Li4PCl [I41/a] was studied in DFT (r2SCAN), where its V/N equals 17.8 Å^3/atom. YCo3Ge2 [P6/mmm] was studied in DFT (PBE), where its transport spin polarization (negative if minority spins dominate) equals 0.0 %. CrSiP [C2/m] was studied in DFT (r2SCAN), where its largest local moment equals 0.67 μ_B, its net magnetization equals 0.00 T and its energy change from FM to the most stable non-FM ordering equals -34.5 meV per magnetic atom. SrGa2P2 [P63/mmc] was studied in hybrid DFT (HSE06), where its calculated energy band gap equals 0.61 eV. Ba5Cu42P10 [P4/mmm] was studied in DFT (r2SCAN), where its V/N equals 14.9 Å^3/atom. KSnAs [P63mc] was studied in r2SCAN+rVV10, where its total magnetic moment per atom equals 0.00 μ_B/atom. LiAs3O4Cl2 [P21] was studied in r2SCAN+rVV10, where its ρ equals 3.75 g/cm³, its decomposition energy ΔE_d (compound minus competing phases) equals 38 meV per atom and its E_coh per atom equals 3.86 eV/atom. Within r2SCAN+rVV10, Hg2AlSBr2 [P-1] is found to have a V/N of 27.8 Å^3/atom. Within at 0 K, r2SCAN+rVV10, CsBiP2Se6 [P21] is found to have a largest component of the clamped Pockels tensor of 24.08 pm/V, a constant-strain EO figure of merit n³r in the most favorable direction of 472.9 pm/V and a max. n³r^S/ε (ε parallel to the field) of 27.48 pm/V. NiSO4 [Cmcm] was studied in r2SCAN+rVV10, where its total magnetic moment per atom equals 0.00 μ_B/atom. Ag2CdTeI2 [Pmn21] was studied in r2SCAN+rVV10, where its ρ equals 5.68 g/cm³ and its E_coh per atom equals 2.51 eV/atom. Within DFT (r2SCAN), BaMg2Au2 [I4/mmm] is found to have a formation energy from the elements of -0.65 eV/atom.